First-principles data

- near-interface O vacancy in HfO₂/SiO₂/strained Si₀.₇₅Ge₀.₂₅(001) (in-plane lattice constant of Si), 2.6 Å into the amorphous SiO2 from interface 1, the upper (001) face of Si0.75Ge0.25 against SiO2, total charge 0, reaction: among the atoms of Si-Si + H2O, a step that breaks Si-H and O-H and forms Si-H and O-H: DFT-HSE06 (remark: one path at one site in one model; a more direct path may be much lower; not checked against measurements) saddle-point energy relative to the neutral site and H₂O at infinite separation 0.31 eV
- ZnO (zinc oxide), pair made of Ag at the Zn position and Si at the Zn position (Ag_Zn–Si_Zn), charge +2, spin 1/2, about C1 symmetry, nucleus: Zn with 4 O at 1.96 to 2.02 Å, 2.95 Å from the atom with the most spin: PBEsol on HSE06 geometries (remark: the isotropic part lacks core polarization) a_iso(⁶⁷Zn) -4.47 MHz, axial hyperfine parameter b(⁶⁷Zn) (where A∥ = a + 2b) -1.36 MHz
- 2H-WS2 (P63/mmc) with Se on 2.08% of the S sites (7.7×10²⁰ cm⁻³), bulk layered crystal, periodic array of neutral dopants, at the undoped r2SCAN+rVV10 lattice, site symmetry 3m: r²SCAN+rVV10 (remark: not checked against measurements) mean radius R1 of the first coordination shell of Se 2.527 Å, displacement of the Se atom from its ideal lattice site 0.16 Å, average first-nearest-neighbor (1NN) distance at the host site prior to substitution 2.409 Å
- zircon-type hafnium silicate, N at the O position (N_O): DD-RSH-CAM (remark: an unsure finite-size correction; the carriers may be the host's own; a charge may not be stable; this method missed its lab check) ε(5+/4+) − Ev 1.31 eV, Ec − ε(5+/4+) 7.58 eV
- amorphous indium-zinc oxide (1:2 In:Zn), O atom (bonded to 4 Zn; 2.83 Å from the defect) at an O vacancy holding one H (charge -1; as H on metal; the missing O was bonded to 4 Zn; nearest metals Zn at 1.7 Å, Zn at 1.7 Å, Zn at 1.9 Å, Zn at 2.3 Å and Zn at 3.2 Å): LAK on r²SCAN geometries (remark: such values missed their lab check; a learned potential made the glass; it may ionize in a larger cell; metals trap two of the electrons, and in HSE06 such forms are almost never as stable as charge +1) C_Q (e²qQ/h) of ¹⁷O 4.39 MHz
- amorphous HfO₂ bearing 6.7 OH groups per square nanometer, C atom (in C6H17HfN2O; bonded to 3 H and N; one of 2 alike) of the adsorbed product of the step O-Hf(NEtMe)3* + H2O → O-Hf(NEtMe)2(OH)* + HNEtMe (earlier: Hf(NEtMe)4 binds at O-H and loses NEtMe as HNEtMe), surface coverage 0.84 nm⁻²: PBEsol ΔSCF on r²SCAN+rVV10 geometries (remark: its lab check passed, but had no case like this; one small patch, and a learned potential made the glass; the product may have lower forms) BE(C 1s) relative to E_vac of the surface prior to adsorption (single-line experimental calibration) 289.60 eV
- GaAs(110):OH,H (one OH per top Ga, one H per top As), etch step *Ga + *OH + HF(g) + NH3(g) → *Ga-F + H2O(g) + NH3(g) (HF turning OH into H2O, with NH3 as the proton's relay), 1.35 nm² supercell: RPBE//r²SCAN+rVV10 (remark: not checked against measurements; the surface is metastable, as it has a lower form) co-adsorption energy of both molecules before reaction (negative if bound) -0.69 eV, overall reaction energy, separated reactants to separated products -0.45 eV, final-state energy before desorption, relative to the separated reactants -0.60 eV, E_des,total (both gaseous products) 0.15 eV
- cubic boron nitride, K at the B position (K_B): DFT-HSE06 distance between K and its nearest neighbor N in the +2 charge state 2.02 Å, off-center distance of the K dopant, charge state +2 0.01 Å, distance between K and its nearest neighbor N in the +1 charge state 1.96 Å, off-center distance of the K dopant, charge state +1 0.22 Å, distance between K and its nearest neighbor N in the 0 charge state 1.91 Å, off-center distance of the K dopant, charge state 0 0.34 Å
- TS1 for Si-Ge cleavage of Si(GeH₃)(OH)₂-GeH₃ (SiGe cluster model) by aqueous F⁻, no further explicit waters, etchant at 1 mol/L, associative path; at this point: Si-F forms: ωB97M-V/SMD//B3LYP-D4 bond order (Wiberg) of the Si–Ge linkage to the departing fragment 0.89, net atomic charge of the silicon centre from intrinsic atomic orbitals 1.20 e, IAO charge on the leaving Ge 0.14 e, bond order (Wiberg) of the nascent Si–F bond 0.14
- cubic dysprosium sesquioxide, Co atom occupying a Dy lattice site, site 8a, first coordination shell 6 × O, average site–O distance 2.28 Å: DFT-HSE06 (remark: less sure for a partly filled d or f shell; the host's gap may be too narrow; this method missed its lab check) ε(+/0) − Ev 0.84 eV, Ec − ε(+/0) 4.63 eV, ε(0/-) − Ev 2.18 eV, Ec − ε(0/-) 3.29 eV
- Pb adatom on a free-standing 1T-PtSe₂ monolayer with a nearest-neighbour Se divacancy across the layer, one vacancy in the top and one in the bottom face: r²SCAN+rVV10 (remark: not checked against measurements; leaving the opening costs more) cross-layer diffusion barrier starting at the landing site 1.31 eV
- zinc adatom on a free-standing trigonal-prismatic (2H) WSe₂ monolayer: rev-vdW-DF2 thermodynamically stable charge state with the Fermi level at mid-gap 0.00 e
- amorphous multicomponent oxide with In, Ga and Zn cations in a mole ratio of 10:1:1, O atom (bonded to 3 In; 3.72 Å from the defect) at interstitial H (charge +1; as a hydroxyl; nearest metals In at 2.8 Å, In at 2.9 Å, In at 2.9 Å, In at 3.0 Å and In at 3.0 Å): DFT-r2SCAN (remark: not checked against measurements; a learned potential made the glass; includes a lasting rearrangement of the glass; without the cell's charged background, about 0.2 eV higher per unit of positive charge; with the core hole its sign may differ) ΔEB(O 1s, initial state) with respect to the pristine-film O average -0.20 eV, initial-state O 1s core-level binding energy shift relative to the same atom in the defect-free structure -0.07 eV
- Ge (germanium) (No. 227), Bi_Ge at a Lomer edge dislocation, Burgers vector 1/2⟨110⟩, line along ⟨110⟩, glide plane (001), core structure: 5/7 ring, one defect per 16.1 Å of line: DFT-r2SCAN (remark: the crystal between the cell's cores is strongly sheared) nearest-neighbour distance of Bi in the bulk, charge state +1 2.70 Å, Lowdin charge of Bi, bulk defect in charge state +1 0.35 e
- ordered AlSb₀.₇₅As₀.₂₅ (No. 215), Co at the Al position (Co_Al), ordered alloy, elemental reference states for all atomic chemical potentials: r²SCAN+rVV10 with HSE06 band edges (remark: not checked against measurements) formation energy with the Fermi level at midgap 1.78 eV, equilibrium charge state for a mid-gap Fermi level -1 e
- CH₃CH₂OH* + F* → CH₃CH₂O* + HF* on Ru(0001) predosed to 11.8 F per nm², supercell area of 1.02 nm²: harmonic transition-state theory on RPBE//rev-vdW-DF2 log10 of the forward rate coefficient in s⁻¹ per surface site at 200 °C, for unit coverages of the reactants -0.5, log10 of the forward rate coefficient in s⁻¹ per surface site at 300 °C, for unit coverages of the reactants 1.8, log10 of the forward rate coefficient in s⁻¹ per surface site at 400 °C, for unit coverages of the reactants 3.5
- hydroxylated (0001) slab of hexagonal La₂O₃ (OH coverage: 10.0 nm⁻²), adsorbed product of the step O-H* + TiCl4 → O-TiCl3* + HCl, surface coverage 0.83 nm⁻²: r²SCAN on r²SCAN+rVV10 geometries (remark: one of several forms of this termination; the surface is metastable, as it has a lower form; the product may have lower forms) change in the vacuum energy level from the adsorbate-free to the adsorbate-covered surface 1.76 eV
- ordered Hf₀.₅Zr₀.₅O₂ (No. 7), Mn at the Hf position (Mn_Hf), polar orthorhombic phase, Hf and Zr in alternate (001) planes, charge -1, spin 2, about C1 symmetry, nucleus: O with 1 Mn at 1.97 Å, 1 Hf at 2.07 Å and 1 Zr at 2.20 Å, 1.97 Å from the atom with the most spin: DFT-HSE06 (remark: the sign means little, as η is near 1) e²qQ/h for ¹⁷O -3.33 MHz, asymmetry parameter η 0.93
- Hf-doped ZnO (P63mc, 6.25% of Zn sites substituted, 2.6×10²¹ cm⁻³), ordered doping, neutral 3m-symmetry centers, lattice parameters constrained to undoped r2SCAN values, excluding spin-orbit coupling: HSE06 on r²SCAN geometries (remark: this method missed its lab check; another form is close in energy, and other methods may prefer it) conductivity effective mass along c (pristine host, rigid-band model, same electron density) 0.639 mₑ, in-plane (⊥ c) electron optical mass for the rigid-band host at equal carrier concentration 0.683 mₑ
- α-quartz silica (No. 154), pair made of B at the Si position and S at the O position (B_Si–S_O), charge 0, spin 1/2, about C1 symmetry, nucleus: S with 1 Si at 2.09 Å, part of the defect and with the most spin: DFT-HSE06 (remark: the isotropic part lacks core polarization) ³³S A-tensor eigenvalue with the smallest absolute value -73.0 MHz, principal component of A(³³S) with the second-largest magnitude -73.9 MHz, sulfur-33 hyperfine interaction principal value of greatest magnitude 177 MHz
- amorphous multicomponent oxide with In, Ga and Zn cations in a mole ratio of 1:3:6, O atom (bonded to 2 Ga and 1 Zn; to 2 Ga and 2 Zn without the defect; 3.04 Å from the defect) at interstitial H (charge +1; as a hydroxyl; nearest metals Ga at 2.2 Å, Zn at 2.3 Å, Zn at 2.3 Å, Zn at 2.7 Å and Zn at 2.8 Å): DFT-r2SCAN (remark: not checked against measurements; a learned potential made the glass; includes a lasting rearrangement of the glass; without the cell's charged background, about 0.2 eV higher per unit of positive charge; with the core hole its sign may differ) ΔEB(O 1s, initial state) with respect to the pristine-film O average 0.61 eV, initial-state O 1s core-level binding energy shift relative to the same atom in the defect-free structure -0.44 eV
- amorphous gallium-zinc oxide (1:1 Ga:Zn), O atom (bonded to 1 Ga and 2 Zn; 3.97 Å from the defect) at interstitial H (charge +1; as a hydroxyl; nearest metals Zn at 2.4 Å, Zn at 2.5 Å, Zn at 2.5 Å, Ga at 3.0 Å and Zn at 3.0 Å): DFT-r2SCAN (remark: not checked against measurements; a learned potential made the glass; without the cell's charged background, about 0.2 eV higher per unit of positive charge; with the core hole its sign may differ) ΔEB(O 1s, initial state) with respect to the pristine-film O average -0.33 eV, initial-state O 1s core-level binding energy shift relative to the same atom in the defect-free structure 0.07 eV
- reactant complex of the gas-phase ligand exchange Ta((CH3)3CN)(N(CH3)2)3 + Al(CH3)3 → Ta((CH3)3CN)(N(CH3)2)2(CH3) + Al(N(CH3)2)(CH3)2, singlet state: PBE0-D3(BJ)//ωB97X-D3(BJ) (remark: not checked against measurements) H − H(separated reactants) at 298 K -94.1 kJ mol⁻¹
- first intermediate for cleavage by aqueous F⁻ of the Si–N bond joining Si(NH₂)₂(OH) to NHSiH₃ in a silicon nitride cluster model, 1 further explicit water, etchant at 1 mol/L, associative path; at this point: adduct: B3LYP-D4/C-PCM distance between the central Si and the leaving N 1.754 Å, Si–F distance to the incoming group 1.795 Å, angle of the new bond relative to the bond to the leaving group 87 °
- amorphous In-Ga oxide (In:Ga = 1:5), O atom (bonded to 1 In and 3 Ga; to 1 In and 2 Ga without the defect; 2.28 Å from the defect) at an O vacancy (charge 0; the missing O was bonded to 3 Ga; nearest metals Ga at 1.4 Å, Ga at 1.8 Å, Ga at 2.2 Å, Ga at 3.4 Å and Ga at 3.4 Å): DFT-r2SCAN (remark: not checked against measurements; a learned potential made the glass; with the core hole its sign may differ) ΔEB(O 1s, initial state) with respect to the pristine-film O average 0.20 eV, initial-state O 1s core-level binding energy shift relative to the same atom in the defect-free structure 0.32 eV
- monoclinic zirconia (No. 14), W at the Zr position (W_Zr), charge 0, spin 1, about C1 symmetry, nucleus: Zr with 7 O at 2.06 to 2.26 Å, 3.45 Å from the atom with the most spin: DFT-HSE06 (remark: hardly checked against measurements for such a metal; the isotropic part is numerically unsure by about 3 MHz; the isotropic part lacks core polarization) ⁹¹Zr Fermi contact term A_iso -5.28 MHz
- near-interface Si vacancy in SiO₂/Si₀.₇₅Ge₀.₂₅(001) with the Si₀.₇₅Ge₀.₂₅ strained to match Si, 2.2 Å inside Si₀.₇₅Ge₀.₂₅ measured from interface 1, 1 Ge + 3 Si first neighbours, Fermi energy at the top of the Si₀.₇₅Ge₀.₂₅ valence band, μ_Si referenced to Si: HISS (remark: one site in one model; includes a wider rearrangement of the stack; not checked against measurements) E^f (q = 0) 2.33 eV
- Re (rhenium) (No. 194), unsupported (0001) film with a thickness of 0.45 nm, made, number of atomic layers N = 2: PBEsol on rescaled r²SCAN geometries electronic density of states at the Fermi energy, N(EF) 1.15 states/(eV atom)
- amorphous multicomponent oxide with In, Ga and Zn cations in a mole ratio of 2:1:3, O atom (bonded to 2 In and 2 Zn at 2.06 to 2.17 Å), pristine, quenched model 7: r²SCAN with semicore states (remark: such values missed their lab check; a learned potential made the glass) C_Q (e²qQ/h) of ¹⁷O 3.36 MHz
- gaseous TiF(OH), name: fluoro(hydroxo)titanium: G0W0@ωB97X-D3(BJ)//ωB97X-D3(BJ) (remark: not checked against measurements) binding energy of occupied level 1, counted from the highest, with levels of like energy grouped 7.3 eV, binding energy of occupied level 2, counted from the highest, with levels of like energy grouped 8.8 eV, binding energy of occupied level 3, counted from the highest, with levels of like energy grouped 12.1 eV, binding energy of occupied level 4, counted from the highest, with levels of like energy grouped 13.9 eV, binding energy of occupied level 5, counted from the highest, with levels of like energy grouped 14.3 eV, binding energy of occupied level 6, counted from the highest, with levels of like energy grouped 17.0 eV
- reaction Ta((CH3)3CN)(N(CH3)2)2(NH3)* → Ta((CH3)3CN)(N(CH3)2)2(NH2)* + H* on N-terminated ε-TaN(10-11): harmonic transition-state theory on RPBE//rev-vdW-DF2 log10 of the reverse rate coefficient in s⁻¹ per surface site at 300 °C, for unit coverages of the reacting species -6.3
- amorphous In-Ga oxide (In:Ga = 3:1), O atom (neighbours Ga at 1.86 Å (which has 5 O), In at 2.02 Å (4 O), In at 2.20 Å (6 O)), defect-free, quenched sample 7, 1 eV broadening, energy scale calibrated to ZnO's measured peak: LAK with a full core hole on r²SCAN geometries (remark: not checked against measurements; a learned potential made the glass) O K-edge XANES peak height (absolute cross section, peak 1 of 4) 0.72 Mb, O K-edge absorption cross section at the 2nd of 4 peaks 0.71 Mb, O K-edge XANES intensity at the top of peak 3 of 4 (as a cross section) 0.66 Mb, photoabsorption cross-section σ at O K-edge peak 4 of 4 0.78 Mb